Simulation summary

## ZrMoN2 (space group Pnma), (100) surface, ending in Zr over N, N and Mo
DFT-r2SCAN results
surface energy: 2.39 J/m2

## YbMg2Sb2 (space group P-3m1), (11-21) surface, ending in Mg over Sb
r²SCAN+rVV10 results
work function: 4.20 eV

## wurtzite beryllium monoxide (space group P63mc, #186), Li atom occupying a Be lattice site (Li_Be)
DD-RSH-CAM results
remark: further charges may be stable
zero phonon line (electron capture at charge 0): 9.29 eV
relaxation energy (electron capture at charge 0): 1.79 eV
mean phonon energy (electron capture at charge 0): 105 meV
lower bound on the Huang Rhys factor (electron capture at charge 0): 17.1
classical barrier to nonradiative capture (electron capture at charge 0): 7.86 eV
emission peak if radiative (electron capture at charge 0): 7.50 eV

## tetragonal GaMoO4(100) surface (space group I41md, #109), O-terminated, with GaMoO2 beneath, from the bulk band edges
DFT-HSE06 results
electron affinity: 4.57 eV

## Cu3NbSe2S2 (space group Cmm2), Cu vacancy, site 2a at 0 0 0, in the growth that favours it most
r²SCAN with HSE06 band edges results
formation energy with Fermi level at valence band top (charge 0): 1.10 eV
formation energy with Fermi level at valence band top (charge -1): 1.31 eV

## orthorhombic ZnGaON(110) surface (space group Pca21, #29), ZnO-terminated, with ZnO beneath, from the bulk band edges
DFT-HSE06 results
ionization potential: 6.48 eV

## orthorhombic La4As2O3S6(110) surface (space group Iba2, #45), S-terminated, with As and S beneath
DFT-r2SCAN results
surface energy: 0.49 J/m2

## tin(IV) oxide, Co diffusing interstitially, rutile, charge state +3
RPA+ on HSE06's orbitals results
remark: At the highest saddle the closed shell isn't the lowest electronic state; If the spin changes on the way, to 2 unpaired electrons, the barrier in r2SCAN could be as low as 1.11 eV; If the spin changes on the way, to 2 unpaired electrons, the barrier in HSE06 could be as low as 0.92 eV; If the spin changes on the way, to 4 unpaired electrons, the barrier in r2SCAN in the smaller cell could be as low as 1.18 eV; HSE06's own value at that k-point differs by 0.38 eV from that with the cell's usual sampling, so the defect's levels disperse or its state differs; The program warned of excitonic_instability; this method missed its lab check
migration barrier (along [0 0 1]): 2.13 eV

## monoclinic Mg6SeS5 (space group C2/m, #12), vacant Mg site (Va_Mg), 8j position, fractional coordinates 0.24, 0.33, 0.75, at the defect's most favourable allowed chemical potentials
r²SCAN with HSE06 band edges results
formation energy with Fermi level at valence band top (charge +2): 0.94 eV
formation energy with Fermi level at valence band top (charge +1): 2.44 eV
formation energy with Fermi level at valence band top (charge 0): 2.63 eV
formation energy with Fermi level at valence band top (charge -1): 3.05 eV
formation energy with Fermi level at valence band top (charge -2): 3.99 eV

## beta-cuprous thiocyanate(11-20) surface (space group P63mc, #186), CuSCN-terminated, with CuSCN beneath
DFT-r2SCAN results
tensile surface stress averaged over directions: -0.3 N/m

## trigonal GeAs4Se7(0001) surface (space group P-3m1, #164), Se-terminated, with As, Se and Ge beneath, from the bulk band edges
r²SCAN+rVV10 results
electron affinity: 4.65 eV

## rock-salt lutetium monoselenide(111) surface, terminated by half a layer of Se, with Lu beneath
DFT-r2SCAN results
work function: 4.36 eV